DFT results

optB86b-vdW on r²SCAN geometries predicts that beryllium diffusion via vacancies in AlMo3 (Pm-3n, cubic) (initial configuration Be on Mo site plus V(Mo), ground-state pair has Be shifted to the Al site) (remark: the same calculation in r2SCAN missed its lab check; an upper bound) has a diffusion activation energy at constant vacancy concentration of 1.98 eV.